Calculated properties

Pd_i in amorphous Ru₃₇Ta₃₇N₂₆, relaxation started from the biggest holes in the network, averaged over sites by PBEsol on r2SCAN geometries (remark: the same calculation in r2SCAN missed its lab check; a learned potential made the glass; single hops understate the barrier to diffusion) → minimum single-hop barrier 1.63 eV, saddle-point solution energy of the lowest-barrier hop vs. bulk Pd 2.25 eV